Calculated properties

We ran Boltzmann equation in PET-MAD, on a structure that the potential relaxed and DFT didn't on ZnSi2B12 [Pnma, No. 62] (temperature: 300, grain: 20) and found that its average phonon thermal conductivity at room temperature from Boltzmann transport with an ML potential is 4.14 W m-1 K-1, its phonon thermal conductivity in the direction of highest conductivity at room temperature from Boltzmann transport calculations with an ML potential is 5.50 W m-1 K-1, its lattice contribution to the thermal conductivity at room temperature, minimized over direction (Boltzmann equation, ML interatomic potential) is 2.94 W m-1 K-1, its ratio of maximum to minimum directional lattice thermal conductivity at room temperature from the Boltzmann transport equation with a machine learning interatomic potential is 1.87, its MLIP-BTE average κ_lat at room temperature with no isotope scattering is 4.47 W m-1 K-1 and its phonon ⟨Γ/ω⟩ at room temperature (MLIP, BTE) is 2.01 %.

We ran Boltzmann equation in PET-OMat, on a structure that the potential relaxed and DFT didn't on RbHoO2 [P6_3/mmc, No. 194] (temperature: 300) and found that its average phonon thermal conductivity at room temperature from Boltzmann transport with an ML potential is 6.85 W m-1 K-1, its phonon thermal conductivity in the direction of highest conductivity at room temperature from Boltzmann transport calculations with an ML potential is 8.34 W m-1 K-1, its lattice contribution to the thermal conductivity at room temperature, minimized over direction (Boltzmann equation, ML interatomic potential) is 3.85 W m-1 K-1, its ratio of maximum to minimum directional lattice thermal conductivity at room temperature from the Boltzmann transport equation with a machine learning interatomic potential is 2.17, its MLIP-BTE average κ_lat at room temperature with no isotope scattering is 6.89 W m-1 K-1 and its phonon ⟨Γ/ω⟩ at room temperature (MLIP, BTE) is 2.25 %.

When Sc2In8O11 [I4/m, No. 87] (temperature: 300) is calculated with Boltzmann equation in PET-MAD, on a structure that the potential relaxed and DFT didn't, the average phonon thermal conductivity at room temperature from Boltzmann transport with an ML potential is 6.97 W m-1 K-1, the phonon thermal conductivity in the direction of highest conductivity at room temperature from Boltzmann transport calculations with an ML potential is 8.54 W m-1 K-1, the lattice contribution to the thermal conductivity at room temperature, minimized over direction (Boltzmann equation, ML interatomic potential) is 3.82 W m-1 K-1, the ratio of maximum to minimum directional lattice thermal conductivity at room temperature from the Boltzmann transport equation with a machine learning interatomic potential is 2.24, the MLIP-BTE average κ_lat at room temperature with no isotope scattering is 6.97 W m-1 K-1 and the phonon ⟨Γ/ω⟩ at room temperature (MLIP, BTE) is 2.98 %.

We ran Boltzmann equation in PET-MAD, on a structure that the potential relaxed and DFT didn't on CsZnSbTe3 [P2_1/m, No. 11] (temperature: 300) and found that its average phonon thermal conductivity at room temperature from Boltzmann transport with an ML potential is 0.59 W m-1 K-1, its phonon thermal conductivity in the direction of highest conductivity at room temperature from Boltzmann transport calculations with an ML potential is 1.01 W m-1 K-1, its lattice contribution to the thermal conductivity at room temperature, minimized over direction (Boltzmann equation, ML interatomic potential) is 0.30 W m-1 K-1, its ratio of maximum to minimum directional lattice thermal conductivity at room temperature from the Boltzmann transport equation with a machine learning interatomic potential is 3.34, its MLIP-BTE average κ_lat at room temperature with no isotope scattering is 0.60 W m-1 K-1 and its phonon ⟨Γ/ω⟩ at room temperature (MLIP, BTE) is 4.20 %.

When LiZnBeAlS4 [I-4, No. 82] (temperature: 300) is calculated with Boltzmann equation in PET-MAD, on a structure that the potential relaxed and DFT didn't, the average phonon thermal conductivity at room temperature from Boltzmann transport with an ML potential is 17.58 W m-1 K-1, the phonon thermal conductivity in the direction of highest conductivity at room temperature from Boltzmann transport calculations with an ML potential is 18.25 W m-1 K-1, the lattice contribution to the thermal conductivity at room temperature, minimized over direction (Boltzmann equation, ML interatomic potential) is 16.25 W m-1 K-1, the ratio of maximum to minimum directional lattice thermal conductivity at room temperature from the Boltzmann transport equation with a machine learning interatomic potential is 1.12, the MLIP-BTE average κ_lat at room temperature with no isotope scattering is 18.43 W m-1 K-1 and the phonon ⟨Γ/ω⟩ at room temperature (MLIP, BTE) is 0.76 %.

When cadmium tin diarsenide [I-42d, No. 122] (temperature: 300, grain: 50) is calculated with Boltzmann equation in PET-MAD, on a structure that the potential relaxed and DFT didn't, the average phonon thermal conductivity at room temperature from Boltzmann transport with an ML potential is 10.16 W m-1 K-1, the phonon thermal conductivity in the direction of highest conductivity at room temperature from Boltzmann transport calculations with an ML potential is 10.29 W m-1 K-1, the lattice contribution to the thermal conductivity at room temperature, minimized over direction (Boltzmann equation, ML interatomic potential) is 10.10 W m-1 K-1, the ratio of maximum to minimum directional lattice thermal conductivity at room temperature from the Boltzmann transport equation with a machine learning interatomic potential is 1.02, the MLIP-BTE average κ_lat at room temperature with no isotope scattering is 10.32 W m-1 K-1 and the phonon ⟨Γ/ω⟩ at room temperature (MLIP, BTE) is 1.47 %. When CdSnAs2 (I-42d) is measured, the thermal conductivity is 4 W/(m K) (chalcopyrite, 300 K).

When ZnGeN2 [I-42d] (temperature: 300) is calculated with Boltzmann equation in PET-MAD, on a structure that the potential relaxed and DFT didn't, the average phonon thermal conductivity at room temperature from Boltzmann transport with an ML potential is 64.26 W m-1 K-1, the phonon thermal conductivity in the direction of highest conductivity at room temperature from Boltzmann transport calculations with an ML potential is 67.49 W m-1 K-1, the lattice contribution to the thermal conductivity at room temperature, minimized over direction (Boltzmann equation, ML interatomic potential) is 62.64 W m-1 K-1, the ratio of maximum to minimum directional lattice thermal conductivity at room temperature from the Boltzmann transport equation with a machine learning interatomic potential is 1.08, the MLIP-BTE average κ_lat at room temperature with no isotope scattering is 70.84 W m-1 K-1 and the phonon ⟨Γ/ω⟩ at room temperature (MLIP, BTE) is 0.62 %.

We ran Boltzmann equation in PET-MAD, on a structure that the potential relaxed and DFT didn't on K2Na2BeP2 [C2/m, No. 12] (temperature: 300) and found that its average phonon thermal conductivity at room temperature from Boltzmann transport with an ML potential is 1.98 W m-1 K-1, its phonon thermal conductivity in the direction of highest conductivity at room temperature from Boltzmann transport calculations with an ML potential is 2.21 W m-1 K-1, its lattice contribution to the thermal conductivity at room temperature, minimized over direction (Boltzmann equation, ML interatomic potential) is 1.59 W m-1 K-1, its ratio of maximum to minimum directional lattice thermal conductivity at room temperature from the Boltzmann transport equation with a machine learning interatomic potential is 1.40, its MLIP-BTE average κ_lat at room temperature with no isotope scattering is 1.99 W m-1 K-1 and its phonon ⟨Γ/ω⟩ at room temperature (MLIP, BTE) is 3.40 %.

When NiGeO3 [C2/m] (temperature: 300) is calculated with Boltzmann equation in PET-OMat, on a structure that the potential relaxed and DFT didn't, the average phonon thermal conductivity at room temperature from Boltzmann transport with an ML potential is 17.86 W m-1 K-1, the phonon thermal conductivity in the direction of highest conductivity at room temperature from Boltzmann transport calculations with an ML potential is 26.29 W m-1 K-1, the lattice contribution to the thermal conductivity at room temperature, minimized over direction (Boltzmann equation, ML interatomic potential) is 9.41 W m-1 K-1, the ratio of maximum to minimum directional lattice thermal conductivity at room temperature from the Boltzmann transport equation with a machine learning interatomic potential is 2.79, the MLIP-BTE average κ_lat at room temperature with no isotope scattering is 18.35 W m-1 K-1 and the phonon ⟨Γ/ω⟩ at room temperature (MLIP, BTE) is 1.27 %.

When CaPtO3 [Cmcm, No. 63] (temperature: 300) is calculated with Boltzmann equation in PET-MAD, on a structure that the potential relaxed and DFT didn't, the average phonon thermal conductivity at room temperature from Boltzmann transport with an ML potential is 27.98 W m-1 K-1, the MLIP-BTE average κ_lat at room temperature with no isotope scattering is 28.42 W m-1 K-1, the phonon ⟨Γ/ω⟩ at room temperature (MLIP, BTE) is 0.71 %, the wave-like tunneling fraction of κL at room temperature from the Boltzmann transport equation with a machine learning potential is 0.64 %, the MLIP-BTE ratio of four-phonon to total scattering for heat-conducting modes at room temperature is 5.1 % and the phonon mean free path at 50% cumulative lattice thermal conductivity at room temperature (BTE, machine-learning potential) is 49.5 nm.

We ran Boltzmann equation in PET-OMat, on a structure that the potential relaxed and DFT didn't on AgSr2Cu2V3O12 [I41/a] (temperature: 300) and found that its average phonon thermal conductivity at room temperature from Boltzmann transport with an ML potential is 0.82 W m-1 K-1, its phonon thermal conductivity in the direction of highest conductivity at room temperature from Boltzmann transport calculations with an ML potential is 0.90 W m-1 K-1, its lattice contribution to the thermal conductivity at room temperature, minimized over direction (Boltzmann equation, ML interatomic potential) is 0.65 W m-1 K-1, its ratio of maximum to minimum directional lattice thermal conductivity at room temperature from the Boltzmann transport equation with a machine learning interatomic potential is 1.38, its MLIP-BTE average κ_lat at room temperature with no isotope scattering is 0.82 W m-1 K-1 and its phonon ⟨Γ/ω⟩ at room temperature (MLIP, BTE) is 6.79 %.

We ran Boltzmann equation in PET-OMat, on a structure that the potential relaxed and DFT didn't on Bi8Ni8O23 [Pmc21] (temperature: 300) and found that its average phonon thermal conductivity at room temperature from Boltzmann transport with an ML potential is 2.28 W m-1 K-1, its phonon thermal conductivity in the direction of highest conductivity at room temperature from Boltzmann transport calculations with an ML potential is 2.49 W m-1 K-1, its lattice contribution to the thermal conductivity at room temperature, minimized over direction (Boltzmann equation, ML interatomic potential) is 1.99 W m-1 K-1, its ratio of maximum to minimum directional lattice thermal conductivity at room temperature from the Boltzmann transport equation with a machine learning interatomic potential is 1.25, its MLIP-BTE average κ_lat at room temperature with no isotope scattering is 2.28 W m-1 K-1 and its phonon ⟨Γ/ω⟩ at room temperature (MLIP, BTE) is 2.13 %.

When magnesium telluride [F-43m, No. 216] (temperature: 300) is calculated with Boltzmann equation in PET-MAD, on a structure that the potential relaxed and DFT didn't, the average phonon thermal conductivity at room temperature from Boltzmann transport with an ML potential is 17.02 W m-1 K-1, the phonon thermal conductivity in the direction of highest conductivity at room temperature from Boltzmann transport calculations with an ML potential is 17.02 W m-1 K-1, the lattice contribution to the thermal conductivity at room temperature, minimized over direction (Boltzmann equation, ML interatomic potential) is 17.02 W m-1 K-1, the ratio of maximum to minimum directional lattice thermal conductivity at room temperature from the Boltzmann transport equation with a machine learning interatomic potential is 1.00, the MLIP-BTE average κ_lat at room temperature with no isotope scattering is 17.86 W m-1 K-1 and the phonon ⟨Γ/ω⟩ at room temperature (MLIP, BTE) is 0.87 %.

We ran Boltzmann equation in PET-MAD, on a structure that the potential relaxed and DFT didn't on HgZn2PdO4 [P2/m, No. 10] (temperature: 300) and found that its average phonon thermal conductivity at room temperature from Boltzmann transport with an ML potential is 14.92 W m-1 K-1, its phonon thermal conductivity in the direction of highest conductivity at room temperature from Boltzmann transport calculations with an ML potential is 23.77 W m-1 K-1, its lattice contribution to the thermal conductivity at room temperature, minimized over direction (Boltzmann equation, ML interatomic potential) is 8.34 W m-1 K-1, its ratio of maximum to minimum directional lattice thermal conductivity at room temperature from the Boltzmann transport equation with a machine learning interatomic potential is 2.85, its MLIP-BTE average κ_lat at room temperature with no isotope scattering is 15.48 W m-1 K-1 and its phonon ⟨Γ/ω⟩ at room temperature (MLIP, BTE) is 1.03 %.

We ran Boltzmann equation in PET-MAD, on a structure that the potential relaxed and DFT didn't on NaAgIn2Te4 [I-4, No. 82] (temperature: 300) and found that its average phonon thermal conductivity at room temperature from Boltzmann transport with an ML potential is 0.72 W m-1 K-1, its phonon thermal conductivity in the direction of highest conductivity at room temperature from Boltzmann transport calculations with an ML potential is 0.75 W m-1 K-1, its lattice contribution to the thermal conductivity at room temperature, minimized over direction (Boltzmann equation, ML interatomic potential) is 0.66 W m-1 K-1, its ratio of maximum to minimum directional lattice thermal conductivity at room temperature from the Boltzmann transport equation with a machine learning interatomic potential is 1.13, its MLIP-BTE average κ_lat at room temperature with no isotope scattering is 0.72 W m-1 K-1 and its phonon ⟨Γ/ω⟩ at room temperature (MLIP, BTE) is 4.39 %.

When BaSrPbW3Si3N12 [P63] (temperature: 300) is calculated with Boltzmann equation in PET-MAD, on a structure that the potential relaxed and DFT didn't, the average phonon thermal conductivity at room temperature from Boltzmann transport with an ML potential is 2.20 W m-1 K-1, the phonon thermal conductivity in the direction of highest conductivity at room temperature from Boltzmann transport calculations with an ML potential is 2.32 W m-1 K-1, the lattice contribution to the thermal conductivity at room temperature, minimized over direction (Boltzmann equation, ML interatomic potential) is 2.15 W m-1 K-1, the ratio of maximum to minimum directional lattice thermal conductivity at room temperature from the Boltzmann transport equation with a machine learning interatomic potential is 1.08, the MLIP-BTE average κ_lat at room temperature with no isotope scattering is 2.23 W m-1 K-1 and the phonon ⟨Γ/ω⟩ at room temperature (MLIP, BTE) is 1.84 %.